First-principles data

TaNb2Mo8 in #12 was studied in DFT (r2SCAN), where its energy of formation equals -0.1 eV/atom.

Mg4PdBi in #15 was studied in DFT (r2SCAN), where its energy of formation equals -0.3 eV/atom.